1. W₂Ta₂Si₇Ge in I4mm, #107: r²SCAN+SOC enthalpy of formation -0.29 eV/atom
2. Cu₃Si₂ in R3̄m, #166: SevenNet-l3i5 (machine-learned potential) enthalpy of formation 0.07 eV/atom
3. Ba₂ZrPbO₆ in I4/m, #87: mBEEF enthalpy of formation -2.78 eV/atom
4. SrLaZn2Si2 in P-3m1: HSE06 (remark: doubtful: it includes the strain energy of another functional's geometry) enthalpy of formation -0.58 eV/atom